Calculated properties

C_{N} (site 1 of 9) in triclinic BiN9 [#2] (1 in every 36 substituted) was studied in rVV10, where its net μ_spin per cell equals 1 Bohr magnetons and its largest local spin magnetic moment μ_spin equals 0.220 Bohr magnetons. Nb substituting for Co in CsCl-type CoSi [Pm-3m] (12.5% Nb) was studied in r²SCAN (remark: doubtful), where its net μ_spin per cell equals 4.641 Bohr magnetons and its largest local spin magnetic moment μ_spin equals 0.942 Bohr magnetons. Neutral v_{Sr} in rhombohedral Sr2TlSbO6 [#148] (calculated in a cell of 30 atoms) was studied in GGA-PBEsol, where its net μ_spin per cell equals 1.977 Bohr magnetons and its largest local spin magnetic moment μ_spin equals 0.261 Bohr magnetons. Ti_{V} in triclinic V2OF4 [#2] (1 in every 8 substituted) was studied in GGA-PBEsol (remark: doubtful: it relaxed to a cell whose proportions differ from the given one's by over 8%), where its net μ_spin per cell equals 15 Bohr magnetons and its largest local spin magnetic moment μ_spin equals 1.818 Bohr magnetons. Te_{Lu} in M'-LuTaO4 (1 in every 4 substituted) was studied in r²SCAN, where its net μ_spin per cell equals 1 Bohr magnetons and its largest local spin magnetic moment μ_spin equals 0.384 Bohr magnetons. Within GGA-PBEsol, Pb_{In} (site 3 of 3) in monoclinic InAlP2 [#6] (1 in every 6 substituted) (remark: doubtful) is found to have a net μ_spin per cell of 0.099 Bohr magnetons and a largest local spin magnetic moment μ_spin of 0.015 Bohr magnetons. Br substituting for O (next to 1 Cr) in In2CrTeO8 [Cmmm] (1 in 16) was studied in SCAN+rVV10, where its net μ_spin per cell equals 5 Bohr magnetons and its largest local spin magnetic moment μ_spin equals 2.692 Bohr magnetons. Within r²SCAN+rVV10, Pd_{Li} in ferroelectric LiNbO3 [#161] (1 in every 14 substituted) is found to have a net μ_spin per cell of 1 Bohr magnetons and a largest local spin magnetic moment μ_spin of 0.764 Bohr magnetons. Br_{S} (site 3 of 4) in trigonal TiSn3S8 [#164] (1 in every 24 substituted) was studied in DSH (remark: doubtful), where its net μ_spin per cell equals 0.500 Bohr magnetons and its largest local spin magnetic moment μ_spin equals 0.065 Bohr magnetons. Ti_{Nb} (site 2 of 2) in trigonal MnNb2S4Se2 [#156] (1 in every 8 substituted) was studied in HSE12 (remark: not the ground state; doubtful: the cells may differ in a second way, such as a distortion that only some of them made, so their differences needn't come from the stated change), where its net μ_spin per cell equals 18.8 Bohr magnetons and its largest local spin magnetic moment μ_spin equals 3.887 Bohr magnetons. Within optPBE-vdW, a neutral Fe vacancy in Ba3HfFe2O9 [P-3m1] (30-atom cell) is found to have a net μ_spin per cell of 9.999 Bohr magnetons and a largest local spin magnetic moment μ_spin of 2.283 Bohr magnetons. Nb_{Si} (site 2 of 4) in triclinic SiO2 [#1] (x_Nb = 25%) was studied in WC, where its net μ_spin per cell equals 1 Bohr magnetons. Within r²SCAN+D3(BJ), neutral antisite Cl on the Al sublattice in ScAlCl₆ [R3] (32-atom cell) is found to have a net μ_spin per cell of 1.998 Bohr magnetons and a largest local spin magnetic moment μ_spin of 0.549 Bohr magnetons. Within r²SCAN, Sb substituting for Cr (site 2 of 2) in RbCrCl3 [C2/c] (1 in 8) (remark: not the ground state) is found to have a net μ_spin per cell of 29 Bohr magnetons and a largest local spin magnetic moment μ_spin of 3.578 Bohr magnetons. Co_{B} in cubic BN [#216] (x_Co = 12.5%) was studied in DFT-LDA, where its net μ_spin per cell equals 0.000 Bohr magnetons and its largest local spin magnetic moment μ_spin equals 0.000 Bohr magnetons. Within r²SCAN, neutral Ir_{i} in rhombohedral Mg2IrInO6 [#146] (calculated in a cell of 40 atoms) (remark: not the ground state) is found to have a net μ_spin per cell of 3 Bohr magnetons and a largest local spin magnetic moment μ_spin of 0.565 Bohr magnetons. Within EV93, Pb substituting for In (next to 4 P) in In2Ga2P3As [Cm] (1 in 8) (remark: doubtful: the moment doesn't fit the electron count, so bands are partly filled on this k-mesh) is found to have a net μ_spin per cell of 0.650 Bohr magnetons and a largest local spin magnetic moment μ_spin of 0.085 Bohr magnetons. Within GGA-PBEsol, Y_{Ta} in rhombohedral Ba2BiTaO6 (1 in every 4 substituted) (remark: doubtful) is found to have a net μ_spin per cell of 0.174 Bohr magnetons and a largest local spin magnetic moment μ_spin of 0.016 Bohr magnetons. Bi_{Mo} in wolframite-type NiMoO4 (1 in every 8 substituted) was studied in optB86b-vdW+U (remark: not the ground state), where its net μ_spin per cell equals 15 Bohr magnetons and its largest local spin magnetic moment μ_spin equals 1.746 Bohr magnetons. Within r²SCAN, S_{F} in cubic LaInF6 [#225] (1 in every 24 substituted) is found to have a net μ_spin per cell of 1 Bohr magnetons and a largest local spin magnetic moment μ_spin of 0.703 Bohr magnetons. Neutral v_{Ag} in monoclinic AgRhF4 [#15] (calculated in a cell of 24 atoms) was studied in GGA-PBEsol, where its net μ_spin per cell equals 0.998 Bohr magnetons and its largest local spin magnetic moment μ_spin equals 0.193 Bohr magnetons. Within TASK, N_{O} (site 8 of 8) in monoclinic Ta3NbO10 [#8] (x_N = 5%) is found to have a net μ_spin per cell of 0.996 Bohr magnetons and a largest local spin magnetic moment μ_spin of 0.605 Bohr magnetons. Within r²SCAN+D3(BJ), neutral v_{Sr} in monoclinic Sr2ScRuO6 [#12] (calculated in a cell of 30 atoms) (remark: not the ground state) is found to have a net μ_spin per cell of 7 Bohr magnetons and a largest local spin magnetic moment μ_spin of 1.440 Bohr magnetons. Fe substituting for Ga in ScGa2AlN4 [Cmmm] (1 in 8) was studied in GGA-PBEsol, where its net μ_spin per cell equals 1 Bohr magnetons and its largest local spin magnetic moment μ_spin equals 0.952 Bohr magnetons.